DFT results

Y6Al2CrN3 (C2/m); HSEsol (remark: not the ground state; doubtful: the cell and its end members may not have kept one structure); energy of mixing from Y2CrN and Y2AlN in the R-3m structure -6.172 meV/atom